Calculated properties

crystal, system, method, remark, result
SiF(OSiH3)3 + NH2OH → SiF(ONH2)(OSiH3)2 + SiH3(OH) (in water), "undissociated molecules at 1 mol/L in pure water, no explicit solvent", ωB97M-V/C-PCM//B3LYP-D4, checked against only a few measurements, free energy of reaction ΔGr (T = 25 °C) 22.9 kJ mol⁻¹
Mo(110): cyclo[CH(CH3)CH2CH2CH2CH2CH2]* → cyclo[C(CH3)CH2CH2CH2CH2CH2]* + H*, -, harmonic transition-state theory on rev-vdW-DF2, this method missed its lab check on barriers, "200 °C forward rate constant, log10(k/s⁻¹) 4.2; 300 °C forward rate constant, log10(k/s⁻¹) 5.7; 400 °C forward rate constant, log10(k/s⁻¹) 6.7; log10(k_rev/s⁻¹) at 300 °C, per site at unit coverages 4.7; reactive sticking coefficient at 300 °C (log10) -4.0"
protonolysis reaction RhCl(PF3)2(g) + CH3OH(g) → Rh(CH3O)(PF3)2(g) + HCl(g), -, ωB97X-D3(BJ), -, d(Rh–O) of the new bond in the first product 1.98 Å; MBO of the newly formed Rh–O bond in product 1 0.64; charge on Rh in the first product from Hirshfeld population analysis 0.11 e; new H–Cl bond length in the second product 1.28 Å; H–Cl Mayer bond order in the second product (new bond) 0.99
gas-phase dissociative electron attachment e⁻ + nPrCOOH → nPr⁻ + HOCO, parent molecule: butyric acid, CCSD(T)//ωB97X-D3(BJ), not checked against measurements, reaction threshold energy from thermochemistry at 0 K 4.05 eV
"TiN(111) capped by 1 ML O in the next-layer N positions, with one in three O bearing H", "reaction O-H* + HfCpCl3 → O-Hf(C5H5)Cl2* + HCl (HfCpCl3 = trichloro(cyclopentadienyl)hafnium), 0.93 nm² cell", r2SCAN+rVV10, other bonds change too, Hf–O bond length of the newly formed bond in the product 2.22 Å
"(2×1)-reconstructed Si(100) with OH/H-capped dimers (one of each per dimer), every OH on the same side of the row", "etch step (*Si)2(*SiH)Si(OH) + HCl(g) → (*Si)2(*SiH)SiCl + H2O(g) (HCl replacing OH), 1.18 nm² cell", transition-state theory on ωB97M-V//r2SCAN+rVV10 with a CCSD(T) cluster correction, r2SCAN+rVV10 missed its lab check on barriers, "log10 of the pseudo-first-order rate constant in s⁻¹ per free site, from the gas at 1 Torr and 25 °C -4.1; log10 of the pseudo-first-order rate constant in s⁻¹ per free site, from the gas at 1 Torr and 250 °C -1.4; log10 of the pseudo-first-order rate constant in s⁻¹ per free site, from the gas at 1 Torr and 600 °C 0.0; log10 k (k in s⁻¹) at 25 °C, starting from the adsorbed state -0.3; log10 k (k in s⁻¹) at 250 °C, starting from the adsorbed state 5.1; log10 k (k in s⁻¹) at 600 °C, starting from the adsorbed state 8.0"
gas-phase dissociation Se(SMe)2⁺ → Se(SMe)⁺ + SMe, -, ωB97M-V//ωB97X-D3(BJ), not checked against measurements, dissociation energy at 0 K 2.55 eV
reaction Ru(EtCp)(dmpd)* → Ru(EtCp)* + dmpd* on Ru(0001) precovered with 1.3 (EtCp) per nm², "1.59 nm² cell, dmpd: 2,4-dimethylpentadienyl", RPBE//rev-vdW-DF2, "only an estimate, as no saddle converged; the reactant is unbound in this method, so this means little", activation energy from the adsorbed reactant 2.51 eV
adsorbate-free m-HfO2(-111), "ligand transfer O* + SO2Cl2 → O-SO2Cl* + Cl*, which hands Cl to a top Hf atom (originally bonded to 6 O), 1.31 nm² cell", r2SCAN+rVV10, not checked against measurements; the barrier may be largely the molecule's release from another site; the ligand ends on another atom, "forward activation barrier starting from the adsorbed reactant 0.34 eV; saddle-point energy relative to the separated reactants -0.65 eV; reverse activation energy 1.96 eV; overall activation energy, taken as the largest climb from any state to a later one 0.34 eV"
uncovered (111) face of copper, "surface Cu atom (bonded to 9 Cu, and to Se of the adsorbate; 0.1 Å above the adsorbate-free surface's top heavy atom) beside intact adsorbed H2Se, coverage 1.14 per nm²", r2SCAN+rVV10, -, d_min(Cu–Cu) 2.54 Å; longest Cu–Cu bond length 2.56 Å; Cu–Se bond length to the adsorbate 2.48 Å
SiH4 adsorbed on bare monoclinic ZrO2(001), "coverage 0.93 per nm², reacted: split into SiH3 (on O and Zr) and H (on Zr), 1 Si-H bond opened", rev-vdW-DF2//r2SCAN+rVV10, "not checked against measurements; the surface is metastable, as it has a lower form; other products may be lower", adsorption energy of the reacted state relative to the gas-phase molecule (negative if exothermic) -1.51 eV
A15 V3Ir, r2SCAN structure, r2SCAN + Boltzmann transport with a constant relaxation time, this method missed its lab check on Hall coefficients for a constant mean free path; the mean Hall coefficient's sign depends on the scattering that is assumed, "ordinary RH (295 K, B → 0) -0.048 ×10⁻¹⁰ m³/C"
gaseous GeMe2Et, name: ethyldimethylgermanium, binary-encounter-Bethe (BEB) theory on Hartree-Fock orbitals with an ωB97M-V threshold, not checked against measurements, maximum total electron-impact ionization cross section 15.3 Å²; electron kinetic energy at the ionisation cross-section peak (E_peak) 68 eV
"third intermediate in the aqueous cleavage of the In-O bond of In(OH)2(H2O)-OZn(OH)(H2O)2 (a cluster model of an oxide of In, Ga, Zn or Sn, such as IGZO or ITO) by HF2⁻", "3 further explicit waters, etchant at 1 mol/L, a path on which the metal first binds the new group; at this point: with the bond whole and a new group other than water on the metal", ωB97M-V/SMD//B3LYP-D4, -, Wiberg bond index of the In–O bond to the leaving group 0.19; central In atomic charge (IAO) 1.58 e; IAO charge on the leaving O -0.80 e
amorphous Al2O3 capacitor with TiN(001) electrodes and 5.2 excess O atoms per nm², Al atom (bonded to 5 O at 1.76 to 2.00 Å; 2.2 Å from the defect's centre; 4.0 Å into the amorphous Al2O3 from the electrode's outer plane) at an O vacancy (3.9 Å into the amorphous Al2O3 from the electrode's outer plane) in a stack, r2SCAN ΔSCF, "atoms' shifts narrowly missed their lab check; one small model of the interface; the stack has a lower, rebuilt form; the shift's zero is unsure by a few tenths of an eV; the frozen core made Al's shifts 12% off in test molecules", "Al 2p BE shift (reference: mean peak position in defect-free amorphous Al2O3, 3–5.5 Å from the metal) 0.08 eV"
AlCpCl2 adsorbed on Al-terminated Al3Ta(110), -, optB88-vdW//rev-vdW-DF2, the same calculation in rev-vdW-DF2 missed its lab check, "E_ads (negative if bound) -2.45 eV; ΔEf [Al(s), CH4(g), HCl(g), H2(g) reference] 0.97 eV"